Simulation summary

1. bilayer of a-ZrO2 on top of a-Al2O3, Zr atom (bonded to 7 O at 2.21 to 2.67 Å and 1 Zr at 3.68 Å; 2.0 Å from the defect's centre; 2.4 Å into the amorphous ZrO2 from the interface) at an O vacancy (charge -2; 4.2 Å into the amorphous ZrO2 from the interface) in a stack: PBEsol ΔSCF on HSE06 geometries (remark: atoms' shifts narrowly missed their lab check; one small model of the interface) Zr 3d core-level shift relative to the same atom in the defect-free structure -2.06 eV, contribution of initial-state effects to the zirconium 3d XPS shift compared with the same atom without the defect -1.04 eV, contribution of final-state screening to the zirconium 3d XPS shift compared with the same atom without the defect -1.02 eV
2. c-In2O3, complex formed by substitutional Mg on the In site and substitutional Zr on the In site, charge 0, on the In site with 6 O at 2.18 Å and the In site with 6 O at 2.13 to 2.23 Å, atom: Zr with 6 O at 2.05 to 2.20 Å, part of the defect: HSE06 ΔSCF on r2SCAN geometries (remark: such values missed their lab check, which had only other elements) Zr 3d core-level binding energy shift relative to substitutional Zr on the In site in charge state +1 -0.44 eV
3. (100)-oriented orthorhombic Hf0.5Zr0.5O2 on amorphous SiO2, Zr atom (bonded to 6 O at 2.08 to 2.45 Å and 1 F at 2.16 Å; bonded to the added F; 1.8 Å into the orthorhombic Hf0.5Zr0.5O2 from the interface) at an O vacancy with added F (charge -1; 0.7 Å into the orthorhombic Hf0.5Zr0.5O2 from the interface) in a stack: r2SCAN ΔSCF on HSE06 geometries (remark: atoms' shifts narrowly missed their lab check; one small model of the interface; the alloy is an ordered stand-in) Zr 3d XPS shift relative to the mean line of pristine orthorhombic Hf0.5Zr0.5O2 -2.15 eV
4. cubic Y2O3 [No. 206], complex formed by substitutional Al on the Y site and substitutional Zr on the Y site, charge -1, on the Y site with 6 O at 2.25 to 2.33 Å, atom: Zr with 6 O at 2.01 to 2.23 Å, part of the defect: PBEsol ΔSCF on r2SCAN geometries (remark: such values missed their lab check, which had only other elements; less sure, as charge may have moved towards the hole) Zr 3d core-level binding energy shift relative to substitutional Zr on the Y site in charge state +1 -0.89 eV
5. monoclinic ZrO2 [P21/c], Ca on Zr's site next to a vacancy of O, charge -2, on the O site with 3 Zr at 2.05 to 2.16 Å, atom: Zr with 6 O at 2.05 to 2.33 Å, 2.0 Å from the defect: PBEsol ΔSCF on r2SCAN geometries (remark: such values missed their lab check, which had only other elements) Zr 3d core-level shift relative to the perfect crystal -1.40 eV
6. O-enriched TiN(001)/monoclinic ZrO2(010)/TiN(001) heterostructure (O excess of 5.5 nm⁻²), Zr atom (bonded to 8 O at 2.10 to 2.53 Å; bonded to the added O; 2.9 Å into the monoclinic ZrO2(010) from the electrode's outer plane) at interstitial O (2.5 Å into the monoclinic ZrO2(010) from the electrode's outer plane) in a stack: r2SCAN ΔSCF (remark: atoms' shifts narrowly missed their lab check; one small model of the interface; includes a wider rearrangement of the stack; atoms move off their sites; without the defect, a final state screened by an electron from the metal, up to 1 eV under the poorly screened one; a final state screened by an electron from the metal, up to 1 eV under the poorly screened one) Zr 3d core-level shift relative to the same atom in the defect-free structure -0.06 eV
7. monoclinic HfO2 [P21/c], S on O's site next to Zr on Hf's site, charge 0, on the O site with 3 Hf at 2.04 to 2.14 Å, atom: Zr with 6 O at 2.04 to 2.28 Å and 1 S at 2.55 Å, part of the defect: r2SCAN ΔSCF (remark: such values missed their lab check, which had only other elements) Zr 3d core-level binding energy shift relative to substitutional Zr on the Hf site in charge state 0 -0.15 eV, initial-state contribution to the Zr 3d core-level shift relative to substitutional Zr on the Hf site in charge state 0 0.04 eV, final-state screening term in ΔEB(Zr 3d) relative to Zr_Hf(q = 0) -0.19 eV